r2SCAN+rVV10 gives orthorhombic Cs$_{2}$CaCl$_{4}$ in Cmcm a calculated band gap of 5.3 eV.
DD-r2SCANH with spin-orbit coupling predicts that trigonal Lu$_{2}$CI$_{2}$ in P$\bar{3}$m1 has a calculated band gap of 1.0 eV.
HSE06 with spin-orbit coupling gives cubic Tl$_{3}$TaS$_{4}$ in I$\bar{4}$3m a calculated band gap of 2.7 eV. In experiments on it, the band gap is 2.6 eV.
DFT-HSE06 predicts that tetragonal PrBi$_{2}$O$_{4}$I in P4/mmm (remark: 4f levels left out) has a calculated band gap of 2.1 eV.